Calculated properties

r²SCAN + one-dimensional multiphonon theory with HSE06 coupling run on 4H-SiC (space group P63mc), interstitial Mo, net spin 2 μB at charge +2 and 1 μB at charge +1 (remark: the spin is unsure; from an extrapolated curve; such values missed their lab check badly, and real capture can be far faster) finished: σp (direct multiphonon, 300 K, q = +1) = 7.8e-19 cm²
LC-ωPBE-D3(BJ)/SMD//B3LYP-D4 run on wet-etch step in which H₂SO₄ in water breaks the Si-O bond of the SiO₂ cluster model Si(OH)₃-OSi(OH)₃, microsolvated by 3 additional H2O, c(preassociated etchant) = 1 mol/L, competing associative path, not the lowest path found (remark: this method missed its lab check) finished: ΔG‡(25 °C, largest rise from reactants or any earlier minimum) = 75.3 kJ mol⁻¹
DD-r²SCAN run on low quartz (SiO₂), Cd(Si) defect, most stable configuration of each charge state (remark: the supercell may bias an open shell's anisotropy; not checked against measurements) finished: ∂E^f/∂ε_biax, (001) plane, tensile ε > 0, q = -1, EF = VBM = -129 meV/%, minimum ∂E_form/∂ε over orientations, uniaxial tension along [100] with lateral relaxation, charge state -1, Fermi level at Ev = -89 meV/%, max. dE_f/dε over orientations (uniaxial stress ∥ [100], tensile ε > 0, q = -1, EF = E_VBM) = 8 meV/%
HSE06 on r²SCAN geometries run on amorphous InGaZnO4, In atom (bonded to 5 O; 3.24 Å from the defect) at an O vacancy (charge +2; the missing O was bonded to 2 Ga and 1 Zn; nearest metals Ga at 2.1 Å, Zn at 2.2 Å, Ga at 2.6 Å, Zn at 3.0 Å and In at 3.2 Å) (remark: such values missed their lab check, which had only other elements; a learned potential made the glass) finished: ¹¹⁵In quadrupolar coupling constant C_Q = 164 MHz
ωB97M-V//ωB97X-D3(BJ) run on gas-phase dissociative electron attachment e⁻ + MgCpBr → MgCp⁻ + Br (remark: not checked against measurements) finished: Eth (thermochemical, 0 K) = 3.26 eV
r²SCAN+rVV10 run on free-standing pentagonal PdSe₂ ML with Cu on one Pd site finished: stable defect charge q (EF = midgap) = 0.00 e
B2GP-PLYP-D3(BJ)//ωB97X-D3(BJ) run on gas-phase dissociative electron attachment e⁻ + SiH3(NsBu2) → SiH3 + NsBu2⁻ (remark: not checked against measurements) finished: Eth (thermochemical, 0 K) = 2.88 eV
B2GP-PLYP-D3(BJ)//ωB97X-D3(BJ) run on electron ionization of gaseous VO with loss of a neutral oxygen atom to leave V⁺ + 2e⁻ (remark: not checked against measurements) finished: Eth (thermochemical, 0 K) = 13.12 eV
r²SCAN ΔSCF on HSE06 geometries run on orthorhombic HfO2(100) on amorphous SiO2, mean line of the regular O atoms inside the amorphous SiO2 in a stack (remark: one small model of the interface; includes this model's interface dipole) finished: core-level O 1s binding energy (from the valence band maximum of orthorhombic HfO2, calibrated to one measured line) = 529.94 eV
r²SCAN+rVV10//rev-vdW-DF2 run on elementary step BHBr* + * → BBr* + H* on Mo(321) (remark: not checked against measurements) finished: reaction energy with each species adsorbed separately = -0.84 eV
DFT (r2SCAN) run on amorphous multicomponent oxide with In, Ga and Zn cations in a mole ratio of 1:3:2, 9 O atoms (those within 4 Å of the defect) at interstitial H (charge -1; as H on metal; nearest metals Ga at 1.5 Å, Zn at 2.5 Å, In at 2.5 Å, Ga at 3.0 Å and Zn at 3.4 Å) (remark: not checked against measurements; a learned potential made the glass; usually not the lowest form at this charge; without the cell's charged background, about 0.2 eV higher per unit of positive charge) finished: initial-state ⟨EB(defect) − EB(no defect)⟩ for the O 1s level of the same atoms = -0.26 eV
r²SCAN+rVV10 run on slab model of the monoclinic Hf₀.₅Zr₀.₅O₂ (1̄01) surface (P21/c, free-standing, 8 cation layers), clean slab, Hf planes alternating with Zr planes, in-plane lattice optimized, areas referred to the as-cut slab (remark: not checked against measurements) finished: eff. coordination no., cation layer 1 from the surface, avg. of both faces = 4.8, eff. coordination no., cation layer 2 from the surface, avg. of both faces = 6.8, eff. coordination no., cation layer 3 from the surface, avg. of both faces = 6.9, eff. coordination no., cation layer 4 from the surface, avg. of both faces = 6.8
r²SCAN+rVV10 run on polar o-ZrO₂ with 6.25% of the cations replaced by Al and 1.56% of the O sites left vacant as compensation, Zr₃₀Al₂O₆₃ SQS (one configuration), (111) film strained biaxially by 0%, collective polarization reversal with role reversal of polar and spacer layers (remark: this method missed its lab check; real films switch at far lower fields) finished: intrinsic coercive field from the maximum slope of the switching path, forward = 4.7 MV/cm, intrinsic coercive field from the maximum slope of the switching path, backward = 2.8 MV/cm
ωB97M-V//ωB97X-D3(BJ) run on the gas-phase dissociation GaMe2(NHMe)⁺ → GaMe2⁺ + NHMe (remark: not checked against measurements) finished: 0 K dissociation energy = 1.67 eV
RPBE//rev-vdW-DF2 run on bond-breaking step that turns adsorbed CH₃F into adsorbed CH₃ plus fluorine adatom on Al/Ni-terminated NiAl(110) (remark: the reactant is unbound in this method, so this means little) finished: activation energy from the adsorbed reactant = 0.76 eV
harmonic transition-state theory on rev-vdW-DF2 run on elementary step AlHCl* + * → AlH* + Cl* on W(110) (remark: this method missed its lab check on barriers) finished: log10 k_fwd (s⁻¹) at 200 °C = 7.4, log10 k_fwd (s⁻¹) at 300 °C = 8.2, log10 k_fwd (s⁻¹) at 400 °C = 8.8, log10 of the reverse rate coefficient in s⁻¹ per surface site at 300 °C, for unit coverages of the reacting species = 8.8
DFT (r2SCAN) run on H at an interstitial site in amorphous In-Zn oxide (In:Zn = 1:3 at. ratio), q = -1, d(H–Zn) = 1.67 Å, 1.71 Å, d_min(H···O) = 2.45 Å (remark: a learned potential made the glass; this method's wavenumbers just missed their lab check) finished: harmonic ν_max of H = 1611 cm⁻¹, QTAIM charge of H = -0.45 e
r²SCAN+rVV10 run on bare copper(111), reaction [C6H6N]* + SiH2I2 → I* + [C6H6N]SiH2I at a full inhibitor layer of aniline (bound by aniline → C6H6N* + ½ H2; 5.4 per nm²), A = 1.48 nm² per cell (remark: not checked against measurements; a lower path may exist; from a constrained structure, not a true saddle) finished: transition-state energy relative to the separated reactants = 4.58 eV, ETS − EIS, with the adsorbed state as initial state (IS) = 4.87 eV
ωB97M(2)//PBE0-D3(BJ) run on gas-phase reaction MoCp2H2 → MoCpH2 + Cp (remark: not checked against measurements; far from the other functionals; a ground state's spin is unsure) finished: ΔH_diss(298 K) of the bond = 544.6 kJ mol⁻¹
scalar-relativistic LDA run on single gas-phase pair of neutral Kr and Xe atoms, lowest state found, classical two-body scattering using the repulsive portion of V(R), COM collision energy (remark: the same calculation in r2SCAN missed its lab check on noble gases' repulsion below 80 eV) finished: momentum-transfer cross section at 100 eV = 5.93 Å², momentum-transfer cross section at 300 eV = 3.50 Å², momentum-transfer cross section at 1000 eV = 1.86 Å², momentum-transfer cross section at 3000 eV = 0.969 Å²
r²SCAN + dilute-defect thermodynamics run on Al₃Ti (space group No. 139), TiAl3-type (D0_22), 0.2 at.% Al-rich (remark: this method missed its lab check on diffusion in compounds; uses lower magnetic states in which it wasn't relaxed) finished: Ea = E_f + Em for diffusion in the ab plane mediated by Ti antisite-vacancy pairs at 300 °C, effective value = 6.54 eV
ωB97M-V//ωB97X-D3(BJ) run on Cl⁻ production by DEA to gas-phase GeCl₂Br₂ with GeClBr₂ as the neutral fragment (remark: not checked against measurements) finished: Eth (thermochemical, 0 K) = 0.09 eV
r²SCAN+rVV10 run on Cu_6 cluster on the clean m-HfO₂(1̄11) surface, lowest-lying isomer found, unreacted with the support (remark: this method missed its lab check) finished: island binding energy per atom with respect to well-separated adatoms (> 0 if bound) = 1.25 eV, energy required to detach a single atom from the cluster onto the bare surface as an isolated adatom = 1.83 eV, excess energy per atom relative to the bulk metal = 1.21 eV, per-atom atomisation energy of the adsorbed cluster into gas-phase atoms, leaving the clean slab = 2.92 eV, fragmentation energy into adsorbed clusters of 4 and 2 atoms = 1.69 eV, fragmentation energy into adsorbed clusters of 3 and 3 atoms = 2.53 eV
ωB97M(2)//PBE0-D3(BJ) run on the gas-phase reaction InCl(OiPr)2 → InCl(OiPr) + OiPr (remark: not checked against measurements) finished: ΔH_diss(298 K) of the bond = 305.0 kJ mol⁻¹
r²SCAN (VASP) run on Al (space group No. 225), Os_Al at the (111) intrinsic stacking fault (remark: this method missed its lab check; the reference site may not be converged; no larger than its uncertainty) finished: change in fault energy per 1% of sites, estimated for a dilute random solid solution = 6.6 mJ/m²
B3LYP-D4/C-PCM with no outer waters run on [Ru(HCO₃)(OH)(H₂O)₄]+ in water, octahedral, doublet, ligand bound by 1 O, protonated at O; ligand, in any protonation state: carbonate finished: Ru–O bond distance to the ligand = 2.024 Å, Ru–O distance to the hydroxido ligand = 1.919 Å, minimum Ru–O(H2O) bond distance = 2.090 Å, Ru–H2O bond length (max) = 2.133 Å
RPBE//rev-vdW-DF2 run on MoNF₄* + H* → MoNF₃* + HF* on the Mo/N-terminated β-Mo₂N(001) surface (remark: this method puts whole depositions too far uphill) finished: reaction energy with each species adsorbed separately = 0.86 eV
r²SCAN on HSE06 geometries run on wurtzite ZnO (space group P63mc), interstitial N, charge +2, spin 1/2, about Cs symmetry, nucleus: O with 1 N at 1.33 Å and 3 Zn at 2.15 to 2.20 Å, 1.33 Å from the atom with the most spin (remark: this charge is never the stable one) finished: ¹⁷O quadrupole coupling constant = -11.1 MHz, Voronoi atomic spin population ρ = 0.159 electrons
rev-vdW-DF2 run on reaction NbCp(CO)4(g) + Si2Cl6(g) + 23/6 H2(g) → NbSi2(s) + 5/3 CH3CCH(g) + 4 CO(g) + 6 HCl(g) (remark: this method missed its lab check, putting depositions too far uphill) finished: electronic energy change of the reaction, ΔE = 8.85 eV, ΔG at 200 °C with each gas at 1 bar = 4.26 eV, ΔG at 300 °C with each gas at 1 bar = 3.34 eV, ΔG at 400 °C with each gas at 1 bar = 2.44 eV
binary-encounter-Bethe (BEB) theory on Hartree-Fock orbitals with an ωB97M-V threshold run on gaseous SnMe(OH)2, name: dihydroxo(methyl)tin (remark: not checked against measurements) finished: total electron-impact ionization cross section at the peak = 9.98 Å², peak position of the electron-impact ionization cross section = 78 eV
RPBE//r²SCAN+rVV10 run on clean NiSi(010) facet (space group No. 62 in the Pnma setting, shortest lattice vector b), reaction Ru(tmm)(CO)3 → Ru(tmm)(CO)2* + CO* (with further changes of bonds; Ru(tmm)(CO)3 = tricarbonyl(trimethylenemethane)ruthenium), A = 1.13 nm² per cell (remark: not checked against measurements; other bonds change too; the slab has a lower form) finished: ΔEr for forming the adsorbed products from the non-interacting reactants = 0.39 eV
transition-state theory on HSE06-D3(BJ)//r²SCAN+rVV10 run on hydroxylated α-Al2O3(0001), with 15.3 bridging OH per nm², reaction O-H* + Zr(NEtMe)4 → O-Zr(NEtMe)3* + HNEtMe (first ligand exchange), 1.37 nm² cell (remark: r2SCAN+rVV10 missed its lab check on barriers) finished: log10 of the rate coefficient in s⁻¹ for crossing the barrier out of the adsorbed state at 100 °C = 7.2, log10 of the rate coefficient in s⁻¹ for crossing the barrier out of the adsorbed state at 200 °C = 8.4, log10 of the rate coefficient in s⁻¹ for crossing the barrier out of the adsorbed state at 300 °C = 9.1, log10 of the rate coefficient in s⁻¹ for crossing the barrier out of the adsorbed state at 400 °C = 9.6